Computed values

Crystal; Symmetry; Theory; Real part of the relative permittivity at 633 nm; Imaginary part of the dielectric constant at a wavelength of 633 nm
CaScPt2Ga; I-4m2; r²SCAN; 0.15; 11
ordered NiSb0.5As1.5; No. 6; r²SCAN; 8.9; 34
SnZnSc4O; No. 63; r²SCAN; 0.64; 16
Ir4LaSe8; No. 166; r²SCAN; 15; 7.2